First-principles data

clean Ge(100)-p(2×2) surface with asymmetric dimers, surface Ge atom (bonded to 3 Ge, and to Hf of the adsorbate; 0.5 Å below the adsorbate-free surface's top heavy atom) beside intact adsorbed HfI4, θ = 0.78 nm⁻² by r2SCAN on r2SCAN+rVV10 geometries → ground-state Bader charge of Ge -0.30 e, Bader charge on core-ionised Ge, counting the hole's positive charge -0.57 e